Computed values

Formula; System; Theory; Remark; P_z(film center)/P_z(bulk) [%]
a shorted capacitor of wurtzite Al0.86B0.14N (0001) between Ta(111) electrodes; 8 cation planes thick, ordered alloy with zigzag chains of the rarer cation, bcc Ta strained to fit the film, single domain; r2SCAN+rVV10; "not checked against measurements; an electrode reconstructed; an interface reacted"; 100
(0001)-oriented wurtzite Al0.67Sc0.33N between shorted (110)-oriented molybdenum electrodes; 8 cation planes thick, ordered alloy with zigzag chains of the rarer cation, bcc Mo strained to fit the film, abrupt single-domain model, with Al in place of the metal of the electrode's first plane at its top interface, polarized toward the top interface; r2SCAN+rVV10; "not checked against measurements; an electrode reconstructed"; 102